Within r²SCAN, tetragonal Cs2WNF5 (space group I4mm) is found to have an atomic volume of 22.0 Å³ per atom.
Within r²SCAN, tetragonal SrCaRh4Ge4 (space group P4/mmm) (spin polarization neglected) is found to have an atomic volume of 18.5 Å³ per atom.
monoclinic MgZnSi2O6 (space group C2/c) was studied in r²SCAN, where its ε∞ (r2SCAN) equals 2.87.
tetragonal Li2TiVO4 (space group I-4m2) was studied in r²SCAN, where its net magnetic moment μ equals 0.00 Bohr magnetons per atom.
monoclinic AgCuF4 (space group P21/c) was studied in r2SCANh, where its atomic volume equals 12.3 Å³ per atom.
rhombohedral CsLuO2 (space group R-3m) was studied in r2SCANh, where its calculated energy gap equals 3.57 eV.
Within PBE, tetragonal DyMg7 (space group P4/mmm) (spin polarization neglected) (remark: 4f levels left out) is found to have a calculated energy gap of 0.00 eV.
Within r²SCAN, tetragonal AuInGa (space group P4/nmm) is found to have an atomic volume of 21.3 Å³ per atom.